Simulation summary

With vdW-DF3-opt2, we obtain for Ta2W3C2N3 (P3m1) a mean atomic volume of 10.6 Å³ per atom.
Calculations on Ga3PAsSb (Cm) with DFT-LDA (remark: doubtful: it includes the strain energy of another functional's geometry) yield a formation energy of -0.25 eV/atom.